SevenNet-l3i5 (machine-learned potential) run on Pb2CuS3 [Immm] (remark: without LO-TO splitting) finished: highest zone-center phonon = 253 cm-1
PET-OMAD-S (machine-learned potential) run on CuGa3P2Se2 [No. 115] finished: elastic constant C44 = 48.09 GPa, Poisson's ratio (Hill average) = 0.289, longitudinal speed of sound in a polycrystal = 4.963 km/s, transverse speed of sound in a polycrystal = 2.703 km/s, elastic Debye temperature = 326.6 K